First-principles data

DD-PBE0 on HSE06 geometries predicts that a nearest-neighbor Y_Zr–v_O pair in HZO (space group Pc) (polar orthorhombic phase, Hf and Zr in alternate (001) planes, charge 0, spin 1/2, on the O site with 1 Hf and 2 Zr at a mean 2.11 Å, about C1 symmetry, nucleus: Hf with 6 O at 2.03 to 2.20 Å, with the most spin) (remark: the isotropic part lacks core polarization) has an isotropic hyperfine coupling constant of ¹⁷⁷Hf of 134 MHz and a dipolar ¹⁷⁷Hf hyperfine coupling constant T (A∥ = a_iso + 2T) of 10.4 MHz. r2SCAN on HSE06 geometries predicts that a nearest-neighbor C_O–Y_Hf pair in monoclinic hafnium oxide (charge 0, spin 1/2, on the O site with 3 Hf at a mean 2.08 Å, about C1 symmetry, nucleus: Hf with 7 O at 2.05 to 2.22 Å, 3.09 Å from the atom with the most spin) (remark: the isotropic part lacks core polarization) has an isotropic hyperfine coupling constant of ¹⁷⁷Hf of 12.2 MHz and a dipolar ¹⁷⁷Hf hyperfine coupling constant T (A∥ = a_iso + 2T) of 0.80 MHz.